monoclinic MnGa(AsO4)2 (space group C2/c) was studied in HSE06, where its calculated minimum direct band gap equals 4.51 eV, its mass per unit volume equals 3.54 g/cm^3 and its decomposition energy ΔEd (compound minus competing phases) equals 28 meV/atom.
CuHgO2 (space group C2/m) was studied in r2SCAN+U+rVV10, where its largest site-resolved magnetic moment equals 0.65 μ_B, its saturation magnetic polarisation Js equals 0.00 T and its energy change from FM to the most stable non-FM ordering equals -11 meV per magnetic atom.
hexagonal Ca3FeO5 (space group P6_3/mmc) was studied in r²SCAN, where its bulk modulus B0 equals 126 GPa.
Within r2SCAN+U, rhombohedral Fe3AsO6 (space group R-3) is found to have a mass per unit volume of 3.94 g/cm^3.
tetragonal Mn4Cu3Ga (space group P4/mmm) was studied in r²SCAN, where its bulk modulus B0 equals 107 GPa.
Within r2SCAN+rVV10, triclinic YAl3Se6 (space group P-1) is found to have a V/N of 25 Å³/atom.
Within r²SCAN, MnPdGe2 (space group P21/m) is found to have a mass per unit volume of 7.90 g/cm^3, a decomposition energy ΔEd (compound minus competing phases) of 33 meV/atom, an energy of cohesion of 4.04 eV/atom and a D(EF) of 0.28 per eV per atom.
orthorhombic NbP2Se7 (space group F222) was studied in r2SCAN+rVV10, where its mass per unit volume equals 4.40 g/cm^3, its decomposition energy ΔEd (compound minus competing phases) equals 11 meV/atom and its energy of cohesion equals 3.63 eV/atom.
trigonal Mg3ScN3 (space group P3_1) was studied in r²SCAN, where its mass per unit volume equals 2.83 g/cm^3, its decomposition energy ΔEd (compound minus competing phases) equals 224 meV/atom and its energy of cohesion equals 4.42 eV/atom.
Within r2SCAN+U, monoclinic AlMoO3 (space group P2_1/m) is found to have a mass per unit volume of 4.76 g/cm^3 and a decomposition energy ΔEd (compound minus competing phases) of 89 meV/atom.
monoclinic MnCo2CuInSi (space group Cm) was studied in r²SCAN, where its largest site-resolved magnetic moment equals 3.89 μ_B, its saturation magnetic polarisation Js equals 0.99 T, its absolute spin polarisation at the Fermi level equals 38 % and its energy change from FM to the most stable non-FM ordering equals 42 meV per magnetic atom.
orthorhombic Cu2Zn2O3 (space group Cmc2_1) was studied in r²SCAN, where its V/N equals 12 Å³/atom.
monoclinic Mg4Hf3V2N9 (space group C2/m) was studied in r²SCAN, where its largest site-resolved magnetic moment equals 1.05 μ_B, its saturation magnetic polarisation Js equals 0.00 T, its absolute spin polarisation at the Fermi level equals 0.00 % and its energy change from FM to the most stable non-FM ordering equals -64 meV per magnetic atom.
Within r²SCAN, the (102) surface of Sm2MoMn3Ge4 (space group Pm) is found to have a surface energy σ of 1.0 J m-2.
Within r²SCAN, tetragonal ordered Sr0.5Ca0.5NiO2 (space group I4/mmm) (no spin) is found to have a formation energy from the elements of -2.0 eV/atom.
monoclinic Ag2ScCl7 (space group C2/c) was studied in r2SCAN+rVV10, where its total magnetic moment per atom equals 0.0 μB per atom.
Co3In4Ga3 (space group Im-3m) was studied in r²SCAN, where its formation energy from the elements equals 0.0 eV/atom.
monoclinic BaNb2Co2As4 (space group P2_1/m) was studied in r²SCAN, where its V/N equals 20 Å³/atom.
Within HSEsol, RbNa3TiS4 (space group P-43m) is found to have a formation energy from the elements of -1.4 eV/atom.
CuAuO(SeO3) (space group P-1) was studied in r2SCAN+rVV10, where its mass per unit volume equals 6.64 g/cm^3, its decomposition energy ΔEd (compound minus competing phases) equals 67 meV/atom and its energy of cohesion equals 3.72 eV/atom.
rhombohedral Ba3B2Se6 (space group R-3c) was studied in diffusion Monte Carlo on cohesion (with LDA's fixed nodes), where its cohesive energy E_coh from diffusion quantum Monte Carlo equals 4.45 eV/atom.
tetragonal Ga2Ge (space group P4/mmm) was studied in r²SCAN, where its formation energy from the elements equals 0.2 eV/atom.
Within r²SCAN, tetragonal Li8FeCo7Ge8 (space group P-4m2) (remark: the magnetic order is undecided) is found to have a largest site-resolved magnetic moment of 2.46 μ_B, a saturation magnetic polarisation Js of 0.08 T, an absolute spin polarisation at the Fermi level of 26 % and an energy change from FM to the most stable non-FM ordering of 0.0 meV per magnetic atom.
monoclinic MgHfAl (space group C2/m) (no spin) was studied in r²SCAN, where its V/N equals 20 Å³/atom.